Computed values

At the ωB97X-D3(BJ) level, the pre-reactive complex for the protonolysis reaction Al(CH3)2Cl + PH3 → Al(CH3)(PH2)Cl + CH4 in the gas phase (singlet) shows a r(H–C) for the bond made in the reaction of 3.90 Å and a Mayer bond order of the new H–C bond made by the reaction of 0.00.
At the ωB97X-D3(BJ) level, the product complex of the gas-phase silylation MoH2(EtCp)2 + SiH4 → MoH2(EtCp)(SiH3) + EtCpH (singlet; EtCpH: 1-ethylcyclopentadiene) shows a r(H–C) for the bond made in the reaction of 1.10 Å and a Mayer bond order of the new H–C bond made by the reaction of 0.93.
According to ωB97X-D3(BJ), the transition state of the gas-phase protolysis Pt(MeCp)(CH3)3 + CH3CH2OH → Pt(CH3CH2O)(CH3)3 + MeCpH (singlet path; MeCpH: 1-methylcyclopentadiene) has a r(H–C) for the bond being formed of 1.23 Å and a Mayer bond order (MBO) of the H–C bond being formed of 0.66.
According to ωB97X-D3(BJ), the transition state for the gas-phase protolysis reaction W(CH3)6 + HCl → W(CH3)5Cl + CH4 (singlet path) has a r(H–C) for the bond being formed of 1.64 Å and a Mayer bond order (MBO) of the H–C bond being formed of 0.18.